Computed values

formula & space group & case & method & remark & ΔE$_{sub}$ [eV] \\
\hline
HfPt$_3$Pd$_4$ & C2/m & substitutional titanium on the hafnium site, site fraction 1/4 & PBEsol & doubtful: it relaxed to a cell whose proportions differ from the given one's by over 8% & 0.75 \\
kesterite-type CZTS & - & substitutional lutetium on the tin site, site fraction 1/4 & MACE-MPA-0 (machine-learned potential) & - & -3.08 \\
In$_3$GaSe$_4$ & P3m1 & substitutional zinc on the gallium site, site fraction 1/4 & r²SCAN+D3(BJ) & - & 0.47 \\
MAX-phase Ti$_2$AlN & - & substitutional sodium on the titanium site, site fraction 1/16 & r²SCAN+D3(BJ) & - & 3.44 \\
Ag$_2$Ga$_2$Se$_3$Te & C2 & substitutional antimony on the selenium site (site 1 of 2), site fraction 1/12 & vdW-DF2 & - & 1.28 \\
MgTa$_2$S$_4$ & Imm2 & substitutional nitrogen on the sulfur site (4-fold site), site fraction 1/20 & PET-MAD-S 1.6 (machine-learned potential) & - & 0.71 \\
CuNiIrS$_4$ & Imma & substitutional manganese on the nickel site, site fraction 1/4 & vdW-DF & - & -1.13 \\
ZnC$_4$H$_2$O$_4$ & C2/c & substitutional phosphorus on the carbon site (next to 1 H), site fraction 1/16 & HSE06 & doubtful: it includes the strain energy of another functional's geometry & 1.34 \\
ScZrTi$_2$P$_2$ & I4mm & substitutional boron on the phosphorus site (next to 4 Sc, 4 Ti and 1 Zr), site fraction 1/10 & PBEsol & - & 2.98 \\
silver(III) oxide & Fdd2 & substitutional palladium on the silver site, site fraction 1/12 & SOGGA & doubtful: it includes the strain energy of another functional's geometry & -0.45 \\
Sc$_3$Se & Pnma & substitutional lanthanum on the scandium site (14-fold site), site fraction 1/24 & PBEsol & - & 0.35 \\
Pt$_6$AuSn & P4/mmm & substitutional gallium on the gold site, site fraction 1/4 & MACE-MPA-0 (machine-learned potential) & - & -2.10 \\